La₄SiTe₃ (I4/mmm, No. 139) | r2SCAN | plasma energy ħω_p (r2SCAN): 3.52 eV | ρ(300 K) for 8 nm × 8 nm wire from r2SCAN: 44.9 uOhm cm | Ziman resistivity ρe-ph at T = 77 K (r²SCAN): 5.46 uOhm cm | temperature coefficient of resistivity (TCR) due to electron-phonon scattering at 300 K: 0.35 % per K | r2SCAN Drude scattering time τ at 300 K: 13.4 fs | resistivity ratio of the least conductive to the most conductive direction at the r2SCAN level: 1.41
BiBaI (P4/nmm, No. 129) | r2SCAN | mean atomic volume: 39.6 Å^3/atom
CaZnSe₄C₄N₄ (P1̄, No. 2) | HSE06 | calculated band gap: 4.32 eV
RhTe (P6₃/mmc, No. 194) | r2SCAN | magnetization M: 0.00 μ_B/atom
Cd₂TaB₃O₉ (C2/c, No. 15) | r2SCAN+rVV10 | mass per unit volume: 6.04 g/cm3 | E_hull (compound itself excluded from the hull): 40 meV per atom | cohesion energy: 6.12 eV per atom
CsBiSb (C2/m) | r2SCAN+rVV10 | mean atomic volume: 46.5 Å^3/atom
RhAsS (Pca21) | r2SCAN+rVV10 | enthalpy of formation: -0.77 eV per atom
AlB2-type NbB₂ (P6/mmm, No. 191) | anisotropic Eliashberg theory in PBEsol | Tc obtained by solving the anisotropic Eliashberg equations: 9.2 K [lab value: superconducting temperature 0.62 K (conflicting reports)]